{"formula": "CuPt-ordered AlAs2Ga", "xc": "r²SCAN+rVV10", "remark": "doubtful: it includes the strain energy of another functional's geometry", "formation energy [eV atom⁻¹]": -0.52}
{"formula": "GePt2Ru2Si3", "sg": "Pm", "case": "-1.5% isotropic strain within the (001) plane", "xc": "DFT-PBE", "remark": "doubtful", "DOS within ~0.2 eV of E_F [states/eV per atom]": 0.087}